Calculated properties

Q: What does RPBE give for WO3 (Pm-3m)?
A: The computed band gap is 0.49 eV.
Measurements on WO3 (phase not stated) find a band gap of 2.8 eV (indirect, approximate).